Crystal, Symmetry, Theory, Shear modulus [GPa], Young's modulus E [GPa]
CaAgIn4, Cmcm, DFT (r2SCAN), 20, 54
Pd8Au3, C2/m, DFT (r2SCAN), 44, 121
LiIr, P-6m2, DFT (r2SCAN), 66, 173
TiV2N, C2221, DFT (r2SCAN), 101, 260
ScSbSe3, Pnma, r2SCAN+rVV10, 19, 49
Sc2CuSi3, Fmmm, DFT (r2SCAN), 74, 182
ordered CsSe0.5S0.5, P21/c, DFT (r2SCAN), 4, 10
NdZnAsO, P4/nmm, r2SCAN+rVV10, 44, 112
K2ZnCl2F2, I4/mmm, r2SCAN+rVV10, 18, 48
Hf2ZrN4, C2/m, DFT (r2SCAN), 124, 309
BN4S4F3, P21/c, r2SCAN+rVV10, 8, 20
Hf4ZrN5, I4/m, DFT-PBEsol, 165, 413
Cs4SrSn3Se9, R3, DFT (r2SCAN), 10, 25
Ag24MnSb7O32, C2, DFT (r2SCAN), 21, 59
Cd4SiS6, Cc, r2SCAN+rVV10, 20, 52
Sr4CuGa3, Pmm2, DFT (r2SCAN), 14, 38
KLi2BO3, Pmmn, DFT (r2SCAN), 20, 53
YMgSn2, I-42m, DFT (r2SCAN), 42, 103
ScHf2N3, P-3m1, DFT (r2SCAN), 183, 444
Ti2TaC2, C2/c, DFT (LDA), 139, 342
Ti4ZnIn3, P4/mmm, DFT (r2SCAN), 66, 163
Au8In3Sn, Cm, DFT (r2SCAN), 12, 34
Ba2Ca(BO3)2, C2/m, DFT (r2SCAN), 38, 99
Li2VSiO5, P4/nmm, DFT (r2SCAN), 67, 169